DFT results

formula & symmetry & method & energy above hull (E$_{hull}$) [meV/atom] & atomisation energy per atom [eV atom⁻¹] & crystallographic density D$_{x}$ [g/cm³] \\
\hline
cesium aluminum chloride & Pnma, No. 62 & r²SCAN+rVV10 & 0.0 & 3.77 & 2.69 \\